crystal & system & method & remark & indium-115 isotropic HFC constant [MHz] & b(¹¹⁵In) (A∥ = a + 2b) [MHz] \\
\hline
bixbyite In$_{2}$O$_{3}$ & pair made of nitrogen incorporated on the oxygen sublattice and the indium vacancy, charge +1, spin 1/2, on the In site with 6 O at a mean 2.19 Å, about C1 symmetry, nucleus: In with 6 O at 2.14 to 2.25 Å, 3.0 Å from the atom with the most spin & HSE06 & this charge is never the stable one; rough, as it's sensitive to the k-mesh; the isotropic part lacks core polarization & 151 & 5.98 \\